Calculated properties

Calculations on the point defect O(i) in orthorhombic Sb2S3 with HSE06 (remark: a lower state may be missing; a further charge may be stable; this method missed its lab check) yield a most positive stable charge of 4 e and a lowest value of q among the stable charge states of -2 e. Calculations on the point defect B(S) in 1T-HfS2 [P-3m1] with HSE06 (remark: a further charge may be stable) yield a most positive stable charge of 5 e. Calculations on the point defect K(i) in bixbyite La2O3 with r²SCAN with HSE06 band edges (remark: a lower state may be missing; a further charge may be stable) yield a most positive stable charge of 1 e and a lowest value of q among the stable charge states of 0.00 e. Calculations on W on Cd's site in Mg3CdTe4 [P-43m] (an ordered alloy) with HSE06 yield a most positive stable charge of 2 e and a lowest value of q among the stable charge states of -1 e. With DD-RSH-CAM, we obtain for the point defect Ta(i) in normal spinel MgAl2O4 (remark: a lower state may be missing; this method missed its lab check) a most positive stable charge of 5 e. Calculations on the point defect Fe(Ga) in ordered Ga0.75Al0.25P [P-43m] (alloy with ordered site occupancies) with r²SCAN with HSE06 band edges (remark: a further charge may be stable; this method missed its lab check) yield a most positive stable charge of 0.00 e. With HSE06, we obtain for the point defect Nb(B) in c-BP a most positive stable charge of 2 e and a lowest value of q among the stable charge states of 0.00 e. With r²SCAN with HSE06 band edges, we obtain for interstitial Au in CaF2 [Fm-3m] (remark: a lower state may be missing; the guest may have taken a host atom's site; a further charge may be stable; the carriers may be the host's own; a charge may not be stable) a most positive stable charge of 3 e. With HSE06, we obtain for Ti on Ge's site in GeSi3 [P-4m2] (an ordered alloy) (remark: this method missed its lab check) a most positive stable charge of 0.00 e and a lowest value of q among the stable charge states of -1 e. With HSE06, we obtain for the point defect Ca(Al) in Y3Al5O12 garnet (site 16a, first coordination shell 6 × O, average site–O distance 1.92 Å) (remark: not checked against measurements) a most positive stable charge of 1 e and a lowest value of q among the stable charge states of -1 e. With DD-RSH-CAM, we obtain for K on Zn's site in MgZn7Se8 [F-43m] (an ordered alloy, on the 4b site with 4 Se neighbours at a mean 2.47 Å) (remark: a lower state may be missing; a further charge may be stable; this method missed its lab check) a most positive stable charge of 1 e and a lowest value of q among the stable charge states of -1 e. With r²SCAN+rVV10 with HSE06 band edges, we obtain for Ba on Cd's site in zinc-blende CdTe [F-43m] a most positive stable charge of 1 e and a lowest value of q among the stable charge states of 0.00 e. Calculations on Sn on Ge's site in alpha-quartz GeO2 [P3121] with HSE06 (remark: the carriers may be the host's own; a charge may not be stable) yield a most positive stable charge of 2 e. Calculations on Be on Ba's site in rhombohedral BaTiO3 [R3m] with r²SCAN with HSE06 band edges (remark: the carriers may be the host's own; a charge may not be stable) yield a most positive stable charge of 2 e. Calculations on the point defect Li(As) in monoclinic As2Te3 (4i site, CN = 3 (Te), mean d = 2.67 Å) with r²SCAN+rVV10 with HSE06 band edges (remark: a further charge may be stable; this method missed its lab check) yield a most positive stable charge of 0.00 e and a lowest value of q among the stable charge states of -2 e. Calculations on Ce incorporated on the Ge sublattice in alpha-germanium selenide [Pnma] with DD-RSH-CAM (remark: a further charge may be stable; not checked against measurements) yield a most positive stable charge of 1 e and a lowest value of q among the stable charge states of 0.00 e.